| Formula | Space group | Functional | Formation energy [eV per atom] |
|---|---|---|---|
| Heusler Fe2VSn | - | PET-OMat (a learned potential that was trained on PBE), at its own relaxed structure and not DFT's | 0.0 |
| orthorhombic K3Cu3Th2S7 | Cmcm, No. 63 | LDA | -1.4 |
| rhombohedral Ca2N | R-3m, No. 166 | SCAN | -0.9 |
| L21 Rh2MnSn | - | LAK | -0.6 |